Calculated properties

## tetragonal CaFe₂Al₃ in P4/mmm
PBEsol results
remark: doubtful: it relaxed to a cell whose proportions differ from the given one's by over 8%
aggregate shear-wave velocity VS: 3.942 km s⁻¹
Debye temperature derived from elastic moduli: 528.9 K